Simulation summary

crystal & space group & system & functional & computed smallest direct gap [eV] \\
\hline
In2Al4P5Sb & P3m1 & +1.5% biaxial strain in the (10-10) plane & N12-SX & 1.228 \\